Simulation summary

a free-standing (-101) film of 10 cation layers cut from monoclinic (P21/c) Hf0.5Zr0.5O2 (Hf and Zr in alternate planes, bare) was studied in r2SCAN+rVV10 (remark: this method missed its lab check), where its Δd_1,2/d_bulk (cation layers counted from the surface, average of both surfaces) equals -9.6 %, its Δd_2,3/d_bulk (cation layers counted from the surface, average of both surfaces) equals -1.7 %, its Δd_3,4/d_bulk (cation layers counted from the surface, average of both surfaces) equals 1.0 %, its Δd_4,5/d_bulk (cation layers counted from the surface, average of both surfaces) equals -0.8 % and its Δd_5,6/d_bulk (cation layers counted from the surface, average of both surfaces) equals -0.3 %.

a slab model of the tetragonal ZrO2 (112) surface (P42/nmc, free-standing, 8 cation layers) (H2O adsorbed on both surfaces at 2 per 37 Å² each, indexed to lattice parameters 3.6, 3.6 and 5.2 Å) was studied in r2SCAN+rVV10 (remark: not checked against measurements; it may have no barrier to the lower form; only metastable), where its Δd_1,2/d_bulk (cation layers counted from the surface, average of both surfaces) equals -5.3 %, its Δd_2,3/d_bulk (cation layers counted from the surface, average of both surfaces) equals 3.3 %, its Δd_3,4/d_bulk (cation layers counted from the surface, average of both surfaces) equals -0.3 % and its Δd_4,5/d_bulk (cation layers counted from the surface, average of both surfaces) equals 0.5 %.

Within r2SCAN+rVV10, a slab model of the tetragonal HfO2 (110) surface (P42/nmc, free-standing, 6 cation layers) (HF adsorbed on both surfaces at 1 per 26 Å² each, indexed to lattice parameters 3.6, 3.6 and 5.2 Å) (remark: not checked against measurements; it may have no barrier to the lower form; only metastable) is found to have a Δd_1,2/d_bulk (cation layers counted from the surface, average of both surfaces) of 2.7 %, a Δd_2,3/d_bulk (cation layers counted from the surface, average of both surfaces) of -0.2 % and a Δd_3,4/d_bulk (cation layers counted from the surface, average of both surfaces) of 0.4 %.